Calculated properties

tetragonal Ti2V2Zn in I4/mmm by r²SCAN → abs. cross section per particle volume (small sphere in water, 400–700 nm) 12 μm²/μm³, abs. cross section per particle volume (small sphere in water, 700–1350 nm) 4.9 μm²/μm³
tetragonal Fe3Al in I4/mmm by r²SCAN → abs. cross section per particle volume (small sphere in water, 400–700 nm) 16 μm²/μm³, abs. cross section per particle volume (small sphere in water, 700–1350 nm) 6.8 μm²/μm³
tetragonal SrPdCuAs2 in P4/nmm by r²SCAN → abs. cross section per particle volume (small sphere in water, 400–700 nm) 24 μm²/μm³, abs. cross section per particle volume (small sphere in water, 700–1350 nm) 7.7 μm²/μm³
cubic ScTiPd2 in Fm-3m by r²SCAN → abs. cross section per particle volume (small sphere in water, 400–700 nm) 27 μm²/μm³, abs. cross section per particle volume (small sphere in water, 700–1350 nm) 4.8 μm²/μm³
rhombohedral Ti2PtN in R-3m by r²SCAN → abs. cross section per particle volume (small sphere in water, 400–700 nm) 15 μm²/μm³, abs. cross section per particle volume (small sphere in water, 700–1350 nm) 4.5 μm²/μm³
orthorhombic Sc2ZnB6 in Pbam by r²SCAN → abs. cross section per particle volume (small sphere in water, 400–700 nm) 17 μm²/μm³, abs. cross section per particle volume (small sphere in water, 700–1350 nm) 6.6 μm²/μm³
orthorhombic Y3Rh2Al9 in Immm by r²SCAN → abs. cross section per particle volume (small sphere in water, 400–700 nm) 14 μm²/μm³, abs. cross section per particle volume (small sphere in water, 700–1350 nm) 3.9 μm²/μm³
Th4GeAsS2 in P2/m by r²SCAN+rVV10 → abs. cross section per particle volume (small sphere in water, 400–700 nm) 22 μm²/μm³, abs. cross section per particle volume (small sphere in water, 700–1350 nm) 12 μm²/μm³